r²SCAN predicts that Y₂TeS (R-3m, No. 166) has a formation energy of -1.9 eV per atom.
PET-OMat-S (machine-learned potential) predicts that Nb2AlC MAX phase (P63/mmc) has a formation energy of -0.5 eV per atom.
WC predicts that Al₄PAs₂Sb (P-4m2, No. 115) has a formation energy of -0.4 eV per atom.
PBEsol+D3(BJ) gives Cs₂TlInTe₂ (Pm, No. 6) (remark: doubtful: it includes the strain energy of another functional's geometry) a formation energy of -0.5 eV per atom.
PBEsol gives Pb₃MoO₆ (R-3, No. 148) a formation energy of -1.5 eV per atom.
LDA predicts that Si2GeSn (Cm) has a formation energy of 0.2 eV per atom.
r²SCAN gives Hf₂Zr₄Ga₃O₃ (P1, No. 1) a formation energy of -1.5 eV per atom.
HSE06 predicts that Li₂ScMnSe₄ (P2/m, No. 10) has a formation energy of -1.4 eV per atom.
r²SCAN predicts that Ba₂AgPO₆ (I4/m, No. 87) has a formation energy of -2.0 eV per atom.
r²SCAN gives AuGaO₂ (R-3m, No. 166) a formation energy of -1.3 eV per atom.
PBEsol+D3(BJ) predicts that SbS2 (C2/m) (remark: doubtful: it includes the strain energy of another functional's geometry) has a formation energy of -0.4 eV per atom.
r²SCAN predicts that Ta₂P (P-62m, No. 189) has a formation energy of -0.7 eV per atom.